Simulation summary

HSE06 predicts that the Ta interstitial in 4H-SiC (4H polytype, charge 0, spin 1/2, about C3v symmetry, nucleus: C with 4 Si at 1.87 to 1.89 Å, 5.03 Å from the atom with the most spin, mean of 3 alike) has an A_iso(¹³C) of 11.6 MHz, a ¹³C anisotropic hyperfine parameter b (A∥ = a + 2b) of 0.56 MHz, a net spin within the atom's Voronoi cell of 0.006 electrons, a net s-electron spin within the atom's projector augmented-wave sphere of 0.002 electrons and a PAW-sphere p spin population of the atom of 0.002 electrons.
PBEsol on HSE06 geometries predicts that O at a substitutional site in cubic diamond (C) (charge -1, spin 1/2, about Cs symmetry, nucleus: C with 4 C at 1.47 to 1.55 Å, 1.47 Å from the atom with the most spin, mean of 2 alike) has an A_iso(¹³C) of -14.1 MHz, a ¹³C anisotropic hyperfine parameter b (A∥ = a + 2b) of 0.90 MHz and a net spin within the atom's Voronoi cell of 0.002 electrons.